amorphous InGaZnO4, Zn atom (neighbours O at 1.94, 1.95 and 2.01 Å; nearest metal Ga at 2.90 Å; 1.91 Å from the defect) at an O vacancy (charge +1; the missing O was bonded to 2 Ga and 2 Zn; nearest metals Ga at 1.6 Å, Zn at 1.9 Å, Zn at 2.4 Å, Ga at 2.4 Å and Zn at 3.5 Å) by DFT (r2SCAN) (remark: not checked against measurements; a learned potential made the glass; the isotropic part lacks core polarization; this form is never the stable one in HSE06) → a_iso(⁶⁷Zn) 204 MHz, ⁶⁷Zn hyperfine principal value (smallest in magnitude) 193 MHz, principal value of A(⁶⁷Zn) with the second-largest magnitude 197 MHz, principal ⁶⁷Zn hyperfine coupling constant of largest magnitude 222 MHz
a-InZnO (In:Zn = 1:3), Zn atom (neighbours O at 1.91, 1.97, 2.04 and 2.41 Å; H at 1.81 Å; nearest metal Zn at 2.83 Å; 1.81 Å from the defect) at an O vacancy holding two H (charge +1; as two H on metals; the missing O was bonded to 1 In and 3 Zn; nearest metals In at 1.9 Å, Zn at 2.1 Å, Zn at 2.2 Å, Zn at 2.4 Å and In at 3.3 Å) by DFT (r2SCAN) (remark: a learned potential made the glass; the structure isn't a minimum in HSE06; the isotropic part lacks core polarization; this form is never the stable one in HSE06) → a_iso(⁶⁷Zn) -53.9 MHz, ⁶⁷Zn hyperfine principal value (smallest in magnitude) -42.8 MHz, principal value of A(⁶⁷Zn) with the second-largest magnitude -51.7 MHz, principal ⁶⁷Zn hyperfine coupling constant of largest magnitude -67.3 MHz
a-GaZnO (Ga:Zn = 1:2), Zn atom (neighbours O at 1.91, 1.91 and 2.10 Å; nearest metal Zn at 2.77 Å; 2.08 Å from the defect) with the most spin in its sphere at an O vacancy (charge +1; the missing O was bonded to 4 Zn; nearest metals Zn at 1.8 Å, Zn at 2.0 Å, Zn at 2.1 Å, Ga at 2.9 Å and Zn at 3.0 Å) by LAK on r2SCAN geometries (remark: not checked against measurements; a learned potential made the glass; the isotropic part lacks core polarization; this form is never the stable one in HSE06) → a_iso(⁶⁷Zn) 183 MHz, ⁶⁷Zn hyperfine principal value (smallest in magnitude) 172 MHz, principal value of A(⁶⁷Zn) with the second-largest magnitude 175 MHz, principal ⁶⁷Zn hyperfine coupling constant of largest magnitude 201 MHz
amorphous Ga-Zn oxide (Ga:Zn = 1:1), Zn atom (neighbours O at 1.88, 1.97 and 2.01 Å; nearest metal Zn at 2.81 Å; 1.7 Å from the defect) at an O vacancy (charge +1; the missing O was bonded to 1 Ga and 3 Zn; nearest metals Zn at 1.6 Å, Zn at 1.7 Å, Zn at 2.4 Å, Ga at 3.1 Å and Ga at 3.3 Å) by HSE06 on r2SCAN geometries (remark: not checked against measurements; a learned potential made the glass; the isotropic part lacks core polarization; this form is never the stable one in HSE06) → a_iso(⁶⁷Zn) 284 MHz, ⁶⁷Zn hyperfine principal value (smallest in magnitude) 271 MHz, principal value of A(⁶⁷Zn) with the second-largest magnitude 273 MHz, principal ⁶⁷Zn hyperfine coupling constant of largest magnitude 307 MHz
amorphous In-Ga-Zn oxide (In:Ga:Zn = 1:1:4), Zn atom (neighbours O at 2.02, 2.03, 2.03 and 2.07 Å; nearest metal Zn at 2.88 Å; 1.96 Å from the defect) at an O vacancy (charge +1; the missing O was bonded to 1 Ga and 2 Zn; nearest metals Ga at 1.8 Å, Zn at 2.0 Å, Zn at 2.3 Å, Zn at 3.1 Å and Zn at 3.1 Å) by HSE06 on r2SCAN geometries (remark: not checked against measurements; a learned potential made the glass; the isotropic part lacks core polarization; this form is never the stable one in HSE06) → a_iso(⁶⁷Zn) 25.4 MHz, ⁶⁷Zn hyperfine principal value (smallest in magnitude) 20.8 MHz, principal value of A(⁶⁷Zn) with the second-largest magnitude 24.0 MHz, principal ⁶⁷Zn hyperfine coupling constant of largest magnitude 31.4 MHz
amorphous Ga-Zn oxide (Ga:Zn = 1:5), Zn atom (neighbours O at 1.95, 1.95, 2.03 and 2.06 Å; nearest metal Ga at 2.72 Å; 4.51 Å from the defect) at interstitial H (charge 0; as H on metal; nearest metals Zn at 1.7 Å, Zn at 1.8 Å, Zn at 3.0 Å, Zn at 3.2 Å and Zn at 3.3 Å) by LAK on r2SCAN geometries (remark: a learned potential made the glass; the isotropic part lacks core polarization; this form is never the stable one in HSE06) → a_iso(⁶⁷Zn) -4.9 MHz, ⁶⁷Zn hyperfine principal value (smallest in magnitude) -4.0 MHz, principal value of A(⁶⁷Zn) with the second-largest magnitude -5.0 MHz, principal ⁶⁷Zn hyperfine coupling constant of largest magnitude -5.6 MHz
amorphous Ga-Zn oxide (Ga:Zn = 2:1), Zn atom (neighbours O at 1.92, 1.96, 1.97 and 1.98 Å; nearest metal Ga at 2.87 Å; 4.61 Å from the defect) at an O vacancy (charge +1; the missing O was bonded to 3 Ga; nearest metals Ga at 1.6 Å, Ga at 1.9 Å, Ga at 2.1 Å, Zn at 3.2 Å and Ga at 3.2 Å) by DFT (r2SCAN) (remark: not checked against measurements; a learned potential made the glass; the isotropic part lacks core polarization; this form is never the stable one in HSE06) → a_iso(⁶⁷Zn) 9.8 MHz, ⁶⁷Zn hyperfine principal value (smallest in magnitude) 8.3 MHz, principal value of A(⁶⁷Zn) with the second-largest magnitude 8.9 MHz, principal ⁶⁷Zn hyperfine coupling constant of largest magnitude 12.4 MHz
amorphous indium gallium zinc oxide with an atomic ratio of In:Ga:Zn = 2:1:3, Zn atom (neighbours O at 1.89, 1.95, 2.05 and 2.13 Å; nearest metal Ga at 2.75 Å; 2.56 Å from the defect) at interstitial H (charge 0; as H on metal; nearest metals Zn at 1.8 Å, Zn at 1.9 Å, Zn at 2.6 Å, Ga at 2.6 Å and Zn at 3.0 Å) by LAK on r2SCAN geometries (remark: a learned potential made the glass; the structure isn't a minimum in HSE06; the isotropic part lacks core polarization; this form is never the stable one in HSE06) → a_iso(⁶⁷Zn) -8.9 MHz, ⁶⁷Zn hyperfine principal value (smallest in magnitude) -8.7 MHz, principal value of A(⁶⁷Zn) with the second-largest magnitude -8.9 MHz, principal ⁶⁷Zn hyperfine coupling constant of largest magnitude -9.1 MHz
amorphous In-Ga-Zn oxide (In:Ga:Zn = 3:1:2), Zn atom (neighbours O at 1.92, 1.92 and 2.00 Å; nearest metal Ga at 2.88 Å; 2.09 Å from the defect) at an O vacancy (charge +1; the missing O was bonded to 1 In and 2 Zn; nearest metals In at 2.0 Å, Zn at 2.1 Å, Zn at 2.2 Å, In at 3.3 Å and Ga at 3.5 Å) by DFT (r2SCAN) (remark: not checked against measurements; a learned potential made the glass; the isotropic part lacks core polarization; this form is never the stable one in HSE06) → a_iso(⁶⁷Zn) 64.0 MHz, ⁶⁷Zn hyperfine principal value (smallest in magnitude) 58.3 MHz, principal value of A(⁶⁷Zn) with the second-largest magnitude 59.6 MHz, principal ⁶⁷Zn hyperfine coupling constant of largest magnitude 74.0 MHz
amorphous In-Ga-Zn oxide (In:Ga:Zn = 1:3:6), Zn atom (neighbours O at 1.87, 1.91, 1.93 and 2.24 Å; nearest metal Zn at 2.94 Å; 4.67 Å from the defect) at an O vacancy (charge +1; the missing O was bonded to 2 Ga and 2 Zn; nearest metals Ga at 1.8 Å, Zn at 2.2 Å, Zn at 2.4 Å, Ga at 3.0 Å and Zn at 3.1 Å) by LAK on r2SCAN geometries (remark: not checked against measurements; a learned potential made the glass; it may ionize in a larger cell; the isotropic part lacks core polarization; this form is never the stable one in HSE06) → a_iso(⁶⁷Zn) 33.0 MHz, ⁶⁷Zn hyperfine principal value (smallest in magnitude) 32.0 MHz, principal value of A(⁶⁷Zn) with the second-largest magnitude 32.4 MHz, principal ⁶⁷Zn hyperfine coupling constant of largest magnitude 34.7 MHz